Mo2Se3Te (Pm), substitutional In on the Mo site (next to 2 Mo, 5 Se and 1 Te), sublattice concentration 1/8; r2SCAN+D3(BJ); density of states within about 0.4 eV of the Fermi level 0.297 states/eV per atom
NiMoNb2 (P4/mmm), (110)-oriented surface, d_slab = 9.1 Å; hybrid DFT (HSE06) (remark: doubtful); density of states within about 0.2 eV of the Fermi level 0.567 states/eV per atom
MoNb (Fd-3m), (111)-oriented surface, d_slab = 11.1 Å; optPBE-vdW (remark: doubtful); density of states within about 0.2 eV of the Fermi level 0.857 states/eV per atom
Ir2La5Sb (Fmmm); DFT (PBEsol); lattice constant a 11.38 Å; lattice constant b 11.39 Å; lattice constant c 13.66 Å
Ga2In3As2Sb3 (I-4m2); hybrid DFT (HSE06) (remark: doubtful: the gap is so narrow that the bands may be inverted); hole mass (harmonic mean over directions) 0.041 m_e
RhCrHf2 (P4/mmm), (110)-oriented surface, d_slab = 9.0 Å; HISS; work function 4.08 eV
Ir5VNb4 (P4/mmm), (101)-oriented surface, d_slab = 11.2 Å; HISS; work function 4.11 eV
A15 trichromium silicide, substitutional Nb on the Si site, sublattice concentration 1/8; MS1; substitution energy 2.86 eV
MgAl2O4 (magnesium aluminium oxide) (Cmcm); M06-SX; calculated widest gap near the Fermi level 7.944 eV; calculated gap between filled and empty levels 7.944 eV
NiAu, (001) film, about 14 Å thick, with Pd for the outermost Au; hybrid DFT (HSE06); density of states within about 0.2 eV of the Fermi level 0.254 states/eV per atom; spin polarisation near the Fermi level -24.30 %; largest spin moment on one atom 1.050 μB
PdCoCaGe2 (I-4m2); PET-OMat-S (machine-learned potential); shear modulus (Hill average) 35.10 GPa; Young's modulus (Hill average) 92.30 GPa; elastic constant C11 125.8 GPa; elastic constant C12 41.40 GPa; elastic constant C13 71.37 GPa; elastic constant C33 140.5 GPa
In3GeO6 (Cmc21), substitutional Al on the In site (5-fold site), sublattice concentration 1/12; r2SCAN+SOC; density of states within about 0.4 eV of the Fermi level 0.107 states/eV per atom
In2AlSe3 (P1), freestanding sheet, 2-layer stack; r2SCAN+D3(BJ); mean electron effective mass 0.20 m_e
ZnSr2NSb (P21/m), substitutional Al on the Zn site, sublattice concentration 1/8; DFT (r2SCAN); lattice constant a 7.086 Å; lattice constant b 4.197 Å; lattice constant c 8.902 Å; mean distance from the doped site to its nearest neighbour 1.813 Å; change in volume per atom 0.226 %
PdNb (P4/mmm); DFT (r2SCAN); density of states within about 0.2 eV of the Fermi level 0.800 states/eV per atom; mean Fermi velocity 5.142 10⁵ m/s
SrHOBr (P63mc), (11-20)-oriented surface, d_slab = 4.1 Å; HISS; calculated smallest direct gap 6.103 eV
Hf4SiC2 (P21/m); r2SCAN-L; density of states within about 0.4 eV of the Fermi level 0.389 states/eV per atom
Hg3Cd5Te8 (P-4); DFT (LDA) (remark: doubtful: it includes the strain energy of another functional's geometry); formation energy -0.27 eV/atom
CrNb2Ti8Sb5 (C2); DFT (r2SCAN); density of states within about 0.4 eV of the Fermi level 0.800 states/eV per atom
Li3SbS3 (R-3), Mg substituting for Sb, 1 in 4; r2SCAN+D3(BJ); calculated widest gap near the Fermi level 2.064 eV; calculated gap between filled and empty levels 0.103 eV
IrRuTaSc (F-43m), neutral Ta monovacancy, vs. pure elements, 32 atoms/cell; OFR2 (remark: doubtful: it includes the strain energy of another functional's geometry); formation energy 0.96 eV
Al3Ni5 (Cmmm), substitutional Pd on the Ni site (next to 6 Al and 6 Ni), sublattice concentration 1/20; hybrid DFT (HSE06); substitution energy -0.47 eV
Si2C (disilicon carbide) (I-4m2); DFT (LDA); density of states within about 0.4 eV of the Fermi level 0.140 states/eV per atom
AlGaIn6N8 (P3m1), neutral He interstitial, vs. pure elements, 32 atoms/cell; DFT (PBEsol); formation energy 1.12 eV
NbCo3Al2 (P4/mmm); DFT (LDA); density of states within about 0.2 eV of the Fermi level 0.529 states/eV per atom
SiBiTe3, freestanding sheet; DFT (PBEsol); electron affinity 3.89 eV
NiPtFe2 (I4/mmm), substitutional Al on the Fe site, sublattice concentration 1/16; N12 (remark: doubtful); net spin moment of the cell 45.96 μB
Mo2WTaN4 (P-3m1), neutral H interstitial, calculated in a cell of 32 atoms; DFT (r2SCAN); largest shift of a host atom 0.080 Å
Ta3CN2 (P-6m2), O substituting for C, 1 in 8; hybrid DFT (HSE06); substitution energy -4.17 eV
ReMoS3Se (P2/m), freestanding sheet, 1-layer-thick film; r2SCAN+D3(BJ); cleavage energy 0.48 J/m2
Sn3Zr2Se10 (C2/m), neutral Zr self-interstitial, vs. pure elements, 30 atoms/cell; rVV10 (remark: doubtful: it relaxed to a cell whose proportions differ from the given one's by over 8%); formation energy -2.87 eV
Sc6InGa (P4/mmm), Si substituting for Ga, 1 in 4; DFT (PBEsol); density of states within about 0.4 eV of the Fermi level 1.348 states/eV per atom